Calculated properties

compound, functional, remark, result
P-4m2 InGaP2(100) [zincblende (110)] on top of I4/mmm BaO2(001), r²SCAN+rVV10 with HSE06 band edges, -, valence band lineup (InGaP2 measured from BaO2) 1.90 eV; conduction band lineup (InGaP2 measured from BaO2) -0.174 eV
Pnma LaGaO3(110)/P63mc BeO(0001)A stack, r²SCAN+rVV10, -, ideal work of separation 2.45 J m-2; shortest nearest-neighbour distance across the interface 1.50 angstrom; interfacial dipole shift 0.664 eV
vertical CaI2/PbI2 heterostructure of monolayers, r²SCAN+rVV10 with HSE06 band edges, -, conduction band lineup (CaI2 measured from PbI2) 1.82 eV
Pm-3m BaNbO3(100)/Pnnm CaCl2(010) stack, r²SCAN+rVV10, -, shortest nearest-neighbour distance across the interface 2.49 angstrom; interfacial dipole shift -1.17 eV
In0.75Al0.1875Ga0.0625As0.75Sb0.25/In0.4375Ga0.5625Sb on GaSb(001), HSE06 + SOC, -, conduction band lineup (In0.4375Ga0.5625Sb measured from In0.75Al0.1875Ga0.0625As0.75Sb0.25) 0.502 eV; valence band lineup (In0.75Al0.1875Ga0.0625As0.75Sb0.25 measured from In0.4375Ga0.5625Sb) -0.607 eV; calculated Eg(In0.75Al0.1875Ga0.0625As0.75Sb0.25) 0.431 eV; calculated Eg(In0.4375Ga0.5625Sb) 0.326 eV
"Fm-3m Cu(111)/I41/amd YSi2(001) stack, coincidence cell 2", r²SCAN+rVV10, -, ideal work of separation 2.60 J m-2; shortest nearest-neighbour distance across the interface 2.20 angstrom; ΔΦ (Cu relative to YSi2) 0.483 eV
P2/c YTaO4(001)/Pmc21 AlGaN2(100) [wurtzite (11-20)] stack, r²SCAN+rVV10, -, ideal work of separation 3.20 J m-2; shortest nearest-neighbour distance across the interface 1.78 angstrom; interfacial dipole shift 0.663 eV
F-43m ErAuSn(110)/F-43m GaAs(110) stack, r²SCAN+rVV10, -, ideal work of separation 1.43 J m-2; shortest nearest-neighbour distance across the interface 2.58 angstrom; interfacial dipole shift -0.428 eV
Yb3Si5 on BeTe(110), r²SCAN with HSE06 band edges, this method failed a lab check: a barrier's change between two contacts on one III–V crystal; this method failed a lab check: a barrier's change between two nitrides or other such compounds on Si or Ge, ΦBn 1.94 eV; ΦBp 0.472 eV
P2/c GdTaO4(001)/P63/mmc WSe2(0001) stack, r²SCAN+rVV10, -, ideal work of separation 0.345 J m-2; shortest nearest-neighbour distance across the interface 3.07 angstrom; interfacial dipole shift 0.113 eV
Fm-3m PbSe(111) on top of P-421m BaSe3(100), r²SCAN+rVV10 with HSE06 band edges, -, valence band lineup (PbSe measured from BaSe3) 0.770 eV; conduction band lineup (PbSe measured from BaSe3) -0.776 eV
"Fm-3m Au(100) on a C2/m CuNbO3(111) substrate, coincidence cell 3", r²SCAN+rVV10 with HSE06 band edges, this method failed a lab check: a barrier's change between two metals on one substrate, ΦBn 1.17 eV; ΦBp 1.07 eV